Computed values

formula  space group  case  theory  remark  result
amorphous SiO$_{2}$ slab bearing 4.1 OH per square nanometer of surface  -  gain peak (mostly the O-H stretch of weakly hydrogen-bonded OH bonded to Hf and Si) in the infrared difference spectrum (after less before, reacting groups only, field normal to the surface, 20 cm-1 line width) of the step O-H* + O-Hf(OMe)3* → (O)2Hf(OMe)2* + MeOH (earlier: Hf(OMe)4 monomer binds at O-H and loses OMe as MeOH), 1.5 nm² cell  r2SCAN+rVV10  not checked against measurements; one small patch, and a learned potential made the glass; the product may have lower forms  integrated absorption intensity A gained per cell, as for one IR line of equal height 23 km/mol
amorphous oxide of In and Zn in the atomic ratio 2:1  -  O atom (bonded to 2 In and 2 Zn; 2.76 Å from the defect) at an O vacancy holding two H (charge +2; as one H on metal and a hydroxyl; the missing O was bonded to 2 In and 2 Zn; nearest metals Zn at 2.2 Å, In at 2.2 Å, Zn at 2.3 Å, In at 2.6 Å and In at 2.9 Å)  DFT (r2SCAN)  not checked against measurements; a learned potential made the glass; includes a lasting rearrangement of the glass; without the cell's charged background, about 0.2 eV higher per unit of positive charge; with the core hole its sign may differ  initial-state O 1s binding energy relative to the average for oxygen in the defect-free film 0.37 eV; initial-state ΔBE(O 1s) vs. the same atom without the defect 0.42 eV
wurtzite aluminium nitride  #186  S substituting for N next to Hf substituting for Al, charge 0, spin 1, about C3v symmetry, nucleus: Hf with 4 N at 2.10 to 2.45 Å and 1 S at 2.40 Å, part of the defect and with the most spin  r2SCAN on HSE06 geometries  -  integrated spin magnetization in the atom's Voronoi volume 0.892 electrons
amorphous In-Ga oxide (In:Ga = 1:2)  -  O atom (bonded to 3 Ga; to 1 In and 3 Ga without the defect; 3.83 Å from the defect) at interstitial H (charge -1; as a hydroxyl; nearest metals Ga at 2.5 Å, In at 2.7 Å, Ga at 3.1 Å, In at 3.2 Å and Ga at 3.2 Å)  DFT (r2SCAN)  not checked against measurements; a learned potential made the glass; the structure isn't a minimum in HSE06; metals trap two of the electrons, and in HSE06 such forms are almost never as stable as charge +1; includes a lasting rearrangement of the glass; without the cell's charged background, about 0.2 eV higher per unit of positive charge; with the core hole its sign may differ  initial-state O 1s binding energy relative to the average for oxygen in the defect-free film 0.32 eV; initial-state ΔBE(O 1s) vs. the same atom without the defect 0.06 eV
(0001) face of ruthenium with 25% of its hcp hollows filled by oxygen in a 2×2 superstructure  -  surface Ru atom (bonded to H and 9 Ru, and to Si of the adsorbate; 1.1 Å below the adsorbate-free surface's top heavy atom) beside reacted SiH3(NEt2) (split into C4H11NSi (on O and Ru) and 2 × H (on Ru)), coverage 0.99 per nm²  PBEsol ΔSCF on r2SCAN+rVV10 geometries  its lab check passed, but had no case like this; other products may be lower  E$_{B}$(Ru 3d5/2) (E$_{F}$ = 0, calibrated to one experimental line) 279.65 eV; Ru 3d5/2 relative binding energy (substrate line set to zero) -0.35 eV
tetragonal (P42/nmc) Hf0.5Zr0.5O2 with La on 12.5% of the cation sites and compensating vacancies on 3.12% of the O sites  -  clamped to the polar phase's (001) plane at 0% biaxial strain, in its own lowest orientation, one quasi-random Hf14Zr14La4O62 cell  HSE06 on r2SCAN+rVV10 geometries  not checked against measurements; the tetragonal cell is distorted, and is tetragonal only on average  calculated E$_{gap}$ (counting any defect levels) 5.5 eV
α-Al2O3  R-3c  Ga on Al's site next to interstitial Cu, charge +2, spin 1/2, about C1 symmetry, nucleus: Cu with 6 O at 1.90 to 2.04 Å and 2 Al at 2.24 to 2.25 Å, part of the defect and with the most spin  DD-PBE0 on HSE06 geometries  transition-metal guests' couplings missed their lab check; much of the isotropic part may be the PAW potential's error; the orbital term is left out, and may be large  ⁶³Cu isotropic hyperfine constant -249 MHz
reaction PtCl2(CO)2* → PtCl2(CO)* + CO* on Si-terminated PtSi(011) (axes b < a < c) precovered with 15.8 Si per nm²  -  1.58 nm² cell  r2SCAN+rVV10//rev-vdW-DF2  the same calculation in rev-vdW-DF2 missed its lab check on clean surfaces' barriers; the search may have missed a lower arrangement of the layer; only an estimate, as no saddle converged; the clean surface's value is doubtful  ΔΔE_TS (covered − clean, each vs. gas phase) 1.01 eV
isolated Au adatom on Mo(110) under 1.5% biaxial compressive strain  -  -  r2SCAN+rVV10  -  nearest Mo neighbor distance at the minimum-energy binding site 2.67 angstrom; perpendicular height over the clean surface's highest atom, in the most favorable site 2.12 angstrom; Bader partial charge at the energetically preferred site -0.55 e; abs(μ$_{spin}$) on the adatom (Hirshfeld, lowest site) 0.00 μB
Si on C's site near the interface of nitrided SiO2 on the polar faces of 4H-SiC  -  0.7 Å into the 4H-SiC from interface 1, the Si face, (0001), of 4H-SiC against nitrided SiO2, at a site bonded to 4 Si  HISS  one site in one model; includes a wider rearrangement of the stack; its rebonding leaves an atom further out short of a bond; the same calculation in HSE06 missed its lab check  U_eff (q = +2) 0.44 eV
the reaction CoH(PF3)4* → Co(PF3)4* + H* on Co/Si-terminated CoSi(100) precovered with 12.8 Si per nm²  -  1.56 nm² cell  RPBE//rev-vdW-DF2  no saddle was found on the path  energy at the proposed path's maximum minus that of the non-interacting adsorbed products 1.34 eV; highest energy on the proposed pathway, relative to the vapor-phase reactant 0.86 eV
amorphous In-Ga-Zn oxide (In:Ga:Zn = 5:1:3)  -  O atom (bonded to 1 In, 1 Ga and 1 Zn; 2.69 Å from the defect) at an O vacancy (charge +2; the missing O was bonded to 1 In, 1 Ga and 1 Zn; nearest metals Ga at 1.8 Å, Zn at 2.1 Å, In at 2.4 Å, Zn at 3.3 Å and In at 3.4 Å)  DFT (r2SCAN)  not checked against measurements; a learned potential made the glass; without the cell's charged background, about 0.2 eV higher per unit of positive charge; with the core hole its sign may differ  initial-state O 1s binding energy relative to the average for oxygen in the defect-free film -0.20 eV; initial-state ΔBE(O 1s) vs. the same atom without the defect 0.04 eV
rutile GeO2  P42/mnm  Si on Ge's site next to interstitial H, charge +1, Cs symmetry, atom: the defect's Si, with 6 O as neighbours  DFT (r2SCAN)  -  maximum eigenvalue of the atom's 3×3 on-site Hessian block (all other atoms frozen) 33.2 eV/Å²; on-site force constant along the intermediate principal axis (all other atoms fixed) 25.3 eV/Å²; self-force constant along the softest principal axis with the rest of the lattice frozen 24.5 eV/Å²
a-InGaZnO (In:Ga:Zn = 1:2:1)  -  12 O atoms (those within 4 Å of the defect) at an O vacancy (charge +2; the missing O was bonded to 1 In, 1 Ga and 1 Zn; nearest metals Zn at 2.5 Å, In at 2.8 Å, Ga at 2.9 Å, Ga at 3.2 Å and Zn at 3.3 Å)  DFT (r2SCAN)  not checked against measurements; a learned potential made the glass; without the cell's charged background, about 0.2 eV higher per unit of positive charge  mean initial-state ΔE$_{B}$(O 1s) relative to the same atoms with no defect 0.16 eV
the reaction Rh(acac)3* → Rh(acac)2* + acac* on Rh(111) precovered with 3.8 CO per nm²  -  1.57 nm² cell, acac: acetylacetonate  RPBE//rev-vdW-DF2  DFT didn't follow the whole path; the reactant is unbound in this method, so this means little  barrier height from the adsorbed reactant to the transition state 1.21 eV
Al(111) clean surface  -  reaction MoOCl4 → MoOCl3* + Cl* (dissociative adsorption), 1.10 nm² cell  r2SCAN+rVV10  not checked against measurements  adsorption energy before reaction (negative if bound) -3.34 eV; product energy referenced to the separated reactants -3.52 eV
Al3 Pt2  #164  self-supporting film (orientation (01$\bar{1}$2), thickness 0.63 nm), 9 atomic layers  PBEsol + non-self-consistent spin-orbit coupling on rescaled r2SCAN geometries  -  DOS at E$_{F}$ 0.350 states/(eV atom)
Ta vacancy transport along the (0001) twin in WC-structured TaN  -  -  DFT (PBEsol)  not checked against measurements  E$_{m}$ along [11$\bar{2}$0] 3.73 eV; E$_{m}$ along [$\bar{1}$100] 3.73 eV; excess migration barrier over bulk for the easiest direction 1.85 eV; migration barrier in the easiest direction minus the bulk's, plus the segregation energy 0.75 eV
gas-phase reaction MoO2(acac)2 + SiH3NHSiH3 → MoO(N(SiH3)2)(acac)2(OH)  -  second reactant: a molecular model of an imide bridge; surface modeled: silicon nitride; acac: acetylacetonate  r2SCAN-D4//ωB97X-D3(BJ)  not checked against measurements  Δ$_{r}$H(298 K) 22.4 kJ mol⁻¹
bare, unpassivated (100) TiN  -  Cl atom (bonded to Ti of the surface; one of 2 alike) of intact adsorbed SOCl2, coverage 0.86 per nm²  r2SCAN on r2SCAN+rVV10 geometries  partly dissociated, with a bond stretched by over 18%; at best metastable, as a reacted form is lower  Cl Bader charge (ground state) -0.56 e; Bader charge on Cl in the core-hole state, including the charge of the hole -0.01 e; screening electrons gained by the adsorbate with the core hole (Bader count, which overstates charge transfer) 0.65
Ir(111), with a quarter layer of O in fcc hollows (2×2)  -  Br atom (in Br3Ti; bonded to Ti) of reacted TiBr4 (split into Br3Ti (on Ir and O) and Br (on Ir)), coverage 0.98 per nm²  r2SCAN+rVV10  other products may be lower  r(Br-Ti) 2.38 angstrom; height along the surface normal, measured from the adsorbate-free slab's topmost heavy atom 3.7 angstrom
Ti (titanium)  #194  $\mathrm{S_{i}}$ migration, in the fastest direction, within the (001) plane  r2SCAN+rVV10 + harmonic transition-state theory on rescaled r2SCAN geometries and vibrations  not checked against measurements  base-10 logarithm of the diffusivity D (m²/s) at 100 °C -21.6; base-10 logarithm of the diffusivity D (m²/s) at 400 °C -14.6; base-10 logarithm of the diffusivity D (m²/s) at 800 °C -11.3; activation energy for diffusion from the Arrhenius slope at 400 °C 1.17 eV; log₁₀[D₀/(m² s⁻¹)] at 400 °C -5.8
Si$_{3}$Ge (P-4m2) doped with gallium to 2.5×10²⁰ cm⁻³ (0.694% of the silicon sites)  -  ordered alloy, periodic array of neutral dopants, site beside 2 Si and 2 Ge, at the undoped r2SCAN lattice, site symmetry mm2, no spin-orbit coupling  LAK on r2SCAN geometries  not checked against measurements; another form is close in energy, and other methods may prefer it  M$_{rms}$·V$_{cell}$ for dopant scattering of holes (q = 0.40 Å⁻¹, states 0.08 eV from E$_{v}$) 220 eV Å³
C at the Σ13(510)[001] symmetric tilt GB in bcc W  -  interstitial, 3.91 solute atoms per nm²  DFT (r2SCAN)  -  minimum C-W internuclear distance 2.24 angstrom; net atomic charge of the C solute from Bader analysis -1.56 e; GB expansion along the plane normal, referenced to the clean GB 0.06 angstrom
a bilayer of H-MoSTe (S-Mo-Te from the bottom) on H-MoSTe (Te-Mo-S from the bottom) in AbA BaB stacking  -  sites lettered from the bottom, anions in capitals  optB86b-vdW  not checked against measurements  valence-band maximum (VBM) vs. vacuum above the slab -3.906 eV; CBM energy referenced to the top-surface vacuum level -3.551 eV
oxidation of the Si-Si bond of SiF$_{2}$-Si by H$_{2}$O$_{2}$ with HCl in water, on an edge of a ten-atom silicon cage capped with H as on a (100) face (cluster model)  -  3 further explicit waters, etchant at 1 mol/L, its parts already together, an alternative to the lowest path found, one-step oxidation  ωB97M-V/C-PCM//B3LYP-D4  this method missed its lab check  maximum Gibbs energy rise from the reactants or any minimum to a later transition state at 25 °C 98.3 kJ mol⁻¹
monoclinic HfO2(001) between Ti3AlC(001) electrodes  -  Ti atom (bonded to 1 H at 2.03 Å, 2 C at 2.10 to 2.11 Å and 2 Al at 2.80 to 2.96 Å; bonded to the added H; 4.1 Å into the electrode from the electrode's other outer plane) at interstitial H (4.1 Å into the electrode from the electrode's outer plane) in a stack  LAK ΔSCF on r2SCAN geometries  atoms' shifts narrowly missed their lab check; one small model of the interface; the stack's own moments are left out  Ti 2p3/2 core-electron binding energy (CEBE) from the Fermi level, with one-line calibration to experiment 454.14 eV; Ti 2p BE shift vs. the mean BE inside the defect-free electrode 0.03 eV
Co (cobalt metal)  #225  Mn_Co + N_i defect complex, 108-site supercell, 3.07 Å apart, sharing 3 host neighbours, N beside 6 Co  DFT (r2SCAN)  -  shortest nitrogen-cobalt distance 1.86 angstrom
an O vacancy near the interface of nitrided SiO2 on Si(110)  -  3.4 Å into the amorphous SiO2 from interface 1, at a site bonded to 2 Si  DFT (r2SCAN)  one site in one model; the same calculation in HSE06 missed its lab check  U_eff (q = +1) -1.50 eV
Sb_6 cluster adsorbed on Ag(111)  -  unreacted with the surface  r2SCAN+rVV10  this method missed its lab check; a larger cell may hold a lower, longer shape  E(heaped or upright) − E(flat-lying) 1.05 eV
zinc-blende AlAs  F-43m  Ge on As's site, charge +1, 2 unpaired electrons, no free-carrier scattering, 1e20 defects/cm³  PBEsol (partly with r2SCAN force constants) + T-matrix and Boltzmann transport  the same calculation in r2SCAN missed its lab check on dopants that give free carriers; the defect's scattering is probably a little low; leaves out scattering by the defect's spin or reorientation; rough, as its electronic state depends on the k-points; sensitive to a small gap between the defect's levels  suppression of the phonon thermal conductivity at 300 K 53 %; Δ(1/κ) at 300 K 16 m K/kW
adjacent Si_B + H_ads pair in freestanding 1L h-BN  -  -  hybrid DFT (HSE06)  depends on the cell's size; not checked against measurements  formation energy when neutral (from diamond-structure Si, H2 gas and α-B) 1.29 eV